| Formula | Symmetry | System | Method | Remark | Result |
|---|---|---|---|---|---|
| ferroelectric orthorhombic hafnium oxide | - | pair made of Mg replacing Hf and Si replacing Hf, charge -1, spin 1/2, about C1 symmetry, nucleus: O with 1 Si at 1.89 Å and 2 Hf at 2.09 to 2.21 Å, 2.19 Å from the atom with the most spin | r2SCAN on HSE06 geometries | this charge is never the stable one; the electron may be partly the host's own; in a test radical the isotropic part was over 25% off the all-electron value | isotropic ¹⁷O HFCC -65.9 MHz; ¹⁷O anisotropic HFCC A_aniso (A∥ = A_iso + 2A_aniso) -43.9 MHz |
| HfZrO4 | Pc | Al on Hf's site next to N on O's site, polar orthorhombic phase, Hf and Zr in alternate (001) planes, charge +3, spin 1/2, on the O site with 2 Hf and 1 Zr at a mean 2.11 Å, about C1 symmetry, nucleus: O with 1 N at 1.32 Å, 1 Hf at 2.16 Å and 1 Zr at 2.54 Å, 1.32 Å from the atom with the most spin | PBEsol on HSE06 geometries | - | isotropic ¹⁷O HFCC -10.3 MHz; ¹⁷O anisotropic HFCC A_aniso (A∥ = A_iso + 2A_aniso) -39.6 MHz; oxygen-17 quadrupole coupling constant (QCC) -10.8 MHz; atomic spin population (Voronoi partitioning) 0.232 electrons |
| monoclinic ZrO2 | P21/c | Si on Zr's site next to Ta on Zr's site, charge 0, spin 1/2, about C1 symmetry, nucleus: O with 3 Zr at 2.08 to 2.14 Å, 2.79 Å from the atom with the most spin | HSE06 hybrid DFT | this charge is never the stable one | isotropic ¹⁷O HFCC -46.1 MHz; ¹⁷O anisotropic HFCC A_aniso (A∥ = A_iso + 2A_aniso) -4.63 MHz; oxygen-17 quadrupole coupling constant (QCC) 0.86 MHz; EFG asymmetry (V_xx − V_yy)/V_zz 0.55; atomic spin population (Voronoi partitioning) 0.052 electrons; s-orbital spin population in the atom's PAW sphere 0.005 electrons |
| alpha-alumina | - | pair made of Y replacing Al and Zr replacing Al, charge -1, spin 1, about C1 symmetry, nucleus: O with 3 Al at 1.82 to 2.06 Å and 1 Y at 2.23 Å, 3.34 Å from the atom with the most spin | HSE06 hybrid DFT | - | isotropic ¹⁷O HFCC -4.65 MHz; ¹⁷O anisotropic HFCC A_aniso (A∥ = A_iso + 2A_aniso) -1.45 MHz; oxygen-17 quadrupole coupling constant (QCC) 3.21 MHz; EFG asymmetry (V_xx − V_yy)/V_zz 0.57; atomic spin population (Voronoi partitioning) 0.040 electrons; s-orbital spin population in the atom's PAW sphere 0.001 electrons |